[HSE06 hybrid DFT] ordered Cd₀.₇₅Hg₀.₂₅S₀.₅Te₀.₅ in R3m: formation energy = -0.55 eV/atom